At the r²SCAN+rVV10 level, the band of the Si-F stretch of F bonded to Si (one mode per cell) on Si(111) with each topmost Si atom capped by a single F (in-plane cell area of 1.2 nm²) (remark: an idealized termination) shows a mean internuclear distance r of the bonds taking part in the stretch of 1.604 Å and a bond-projected interatomic force constant in Cartesian coordinates of 29.3 eV/Å². At the r²SCAN+rVV10 level, the band of the antisymmetric Hf-Cl stretch of Cl bonded to Hf (2 modes per cell) at the reacting site after the step O-H* + HfCl4 → O-HfCl3* + HCl on amorphous SiO2 after drying (1.4 free OH/nm², with strained, exposed Si) (in-plane cell area of 1.5 nm²) (remark: one small patch, and a learned potential made the glass; the product may have lower forms) shows a mean internuclear distance r of the bonds taking part in the stretch of 2.313 Å and a bond-projected interatomic force constant in Cartesian coordinates of 16.0 eV/Å².